Compound	Symmetry	Theory	Elastic shear modulus [GPa]	Elastic modulus [GPa]
ordered In0.25Ga0.75S	P6_3/mmc, hexagonal	r2SCAN+rVV10	20	50